Simulation summary

| formula | space group | method | lightness (L*) | CIELAB red-green coordinate a* | colour coordinate b* | C* value in CIELAB color space |
|---|---|---|---|---|---|---|
| Ir9TiZr2 | P4/mmm | r²SCAN | 78 | -3 | -6 | 6 |
| Ir2Ta2Ca | I4/mmm | r²SCAN | 70 | 2 | 1 | 3 |
| Ac3GeSe2 | Immm | r2SCAN+rVV10 | 57 | 1 | -1 | 1 |
| RhLa2Te | R-3m | r2SCAN+rVV10 | 69 | 0.00 | -7 | 7 |
| Al8CuSc2 | P4/mmm | r²SCAN | 80 | -2 | -3 | 4 |
| Zn8Au3 | C2/m | r²SCAN | 91 | -1 | 3 | 3 |
| Au2Cu2Ti | C2/m | r²SCAN | 77 | 1 | 1 | 1 |
| PdY2Ge3 | Pmm2 | r²SCAN | 77 | 0.00 | 2 | 2 |